Task: estimate the r2SCAN+rVV10 result for Na4Sc3CrTe8 (R-3m).
Answer: nearest neighbours (Cr–Te) 2.82 Å, nearest neighbours (Sc–Te) 2.92 Å and nearest neighbours (Na–Te) 3.15 Å

Q: What does DFT-r2SCAN give for Cu3As (Pmmn)?
A: The nearest neighbours (Cu–Cu) is 2.54 Å and the nearest neighbours (Cu–As) is 2.58 Å.

Task: estimate the DFT-r2SCAN result for ZnRaP2O7 (P-1).
Answer: nearest neighbours (P–O) 1.49 Å, nearest neighbours (Zn–O) 1.95 Å and nearest neighbours (Ra–O) 2.81 Å

Q: What does DFT-r2SCAN give for Au12Pd3Mn (P4/mmm)?
A: The nearest neighbours (Au–Au) is 2.87 Å, the nearest neighbours (Mn–Au) is 2.87 Å and the nearest neighbours (Pd–Au) is 2.87 Å.